First-principles data

| Compound | Case | Theory | Remark | Result |
|---|---|---|---|---|
| 4H-SiC | Cl_C-B_Si complex, 4H polytype, charge -1, spin 1/2, on the hexagonal site of C and the quasi-cubic site of Si, about C1 symmetry, nucleus: B with 3 C at 1.65 Å, part of the defect, 3.91 Å from the atom with the most spin | PBEsol on HSE06 geometries | - | isotropic hyperfine parameter a for ¹¹B 1.69 MHz; axial part b of the boron-11 hyperfine tensor (where A∥ = a + 2b) 0.40 MHz; ¹¹B quadrupolar coupling constant C_Q 3.54 MHz; site spin magnetisation (Voronoi-cell integration) 0.004 electrons |
| zinc-blende Si0.5Ge0.5 | F_i-B_Si complex, an ordered alloy, charge -1, spin 1/2, about C3v symmetry, nucleus: B with 1 F at 1.43 Å and 3 Ge at 2.14 Å, part of the defect, 3.63 Å from the atom with the most spin | PBEsol on HSE06 geometries | this charge is never the stable one; probably depends on the cell's size | isotropic hyperfine parameter a for ¹¹B 2.48 MHz; axial part b of the boron-11 hyperfine tensor (where A∥ = a + 2b) 0.68 MHz; ¹¹B quadrupolar coupling constant C_Q 0.94 MHz; site spin magnetisation (Voronoi-cell integration) 0.007 electrons |
| clean Pt(111) | surface Pt atom (bonded to 9 Pt, and to Cl of the adsorbate; level with the adsorbate-free surface's top heavy atom; one of 3 alike) beside reacted HCl (split into Cl (on Pt) and H (on Pt)), surface coverage 0.94 nm⁻² | r2SCAN+rVV10 | other products may be lower | minimum bond distance r_min(Pt–Pt) 2.68 angstrom; length of the longest platinum–platinum bond 2.99 angstrom; substrate–adsorbate bond distance d(Pt–Cl) 2.46 angstrom |
| tetragonal SrTiO3 | Ru_Ti, charge 0, spin 1, about C1 symmetry, nucleus: Ti with 6 O at 1.87 to 2.04 Å, 3.92 Å from the atom with the most spin | PBEsol on HSE06 geometries | not checked against measurements; some of the distortion may be the host's own | quadrupole coupling constant eQV_zz/h for titanium-47 12.6 MHz |